With GGA-PBE, we obtain for InNO4 (P3_221) (-3% uniaxial strain along [11-20]) an electron effective mass of 0.32 m_e.
Calculations on Zr2MoRu3Si3 (Amm2) with r²SCAN yield a volume of 15.2 Å³/atom.
Calculations on GeSi9 (R3m) with GGA-PBEsol yield an electron effective mass of 0.26 m_e.
With LAK, we obtain for TaNbN2 (P-6m2) a density of states within about 0.2 eV of the Fermi level of 0.157 states/eV per atom and a mean Fermi velocity of 4.208 10⁵ m/s.
With GGA-PBEsol, we obtain for NiAs-type MoN (P6_3/mmc) a formation energy of -0.35 eV/atom. When MoN (phase not stated) is measured, the formation enthalpy is -70 kJ/mol.
Calculations on a sheet of MgO with GGA-PBE yield an ionization potential of 5.21 eV.
Calculations on Y3GeN3O2 (Fmm2) with GGA-PBEsol yield a volume of 12.3 Å³/atom.
Calculations on Ga7N4As3 (R3m) with DFT-LDA yield a density of states within about 0.4 eV of the Fermi level of 0.123 states/eV per atom.